Simulation summary

| Crystal | Space group | Case | Method | Result |
|---|---|---|---|---|
| TiMo | Cmmm | (010) surface, 4.6 Å film | DFT-LDA | mean nearest-neighbour distance 2.600 angstrom; height difference between the highest and lowest nuclei in the film 2.195 angstrom; shortest interatomic distance d_min 2.588 angstrom |
| Fe3 Ge2 Mo3 | Pmmm | - | DFT (PBEsol) | total magnetic moment per atom 0.7 μB per atom |
| C4 Ge1 Si3 Sn2 | P3m1 | - | SevenNet-0 (machine-learned potential) | formation enthalpy 0.3 eV per atom |
| HfTaNbC3 | I4mm | Sn substituting for Nb, 1 in 5 | r2SCAN meta-GGA | energy of substitution 5.4 eV |